Formula	System	Method	Remark	Energy relative to the polar o-phase (Pca2_1) [meV per formula unit]
dual cation-doped m-Hf0.5Zr0.5O2 (P21/c) with Al on 6.25% and Si on 3.12% of cation sites and charge-compensating vacancies on 1.56% of O sites	0 GPa, Zr15Hf14Al2SiO63 quasirandom supercell, single configuration	DFT-r2SCAN	not checked against measurements; the polar phase is strongly distorted	-43.4
La,Al-codoped t-HfO2 (P42/nmc) with 3.12% La and 3.12% Al on the cation sublattice and 1.56% of O sites vacant for charge compensation	0 GPa, Hf30LaAlO63 quasirandom supercell, single configuration	DFT-r2SCAN	the same calculation in r2SCAN+rVV10 missed its lab check; the tetragonal cell is distorted, and is tetragonal only on average	12.4